Calculated properties

## Bi2(SeO3)3 (P21/c), electrons
HSE06 results
highest power factor over relaxation time (600 K): 16 ×10¹⁰ W/(m K² s)
highest power factor over relaxation time (900 K): 20 ×10¹⁰ W/(m K² s)

## CaRhN (P4/mmm)
r2SCAN results
daylight through a 10 nm film: 32 %